* Ge3PbSi2 (space group No. 8), under biaxial strain of +2.25% in the (100) plane: MACE-MPA-0 (machine-learned potential) volume 25 Å³/atom
* Ga2Te3 (space group R-3m): LDA volume 25 Å³/atom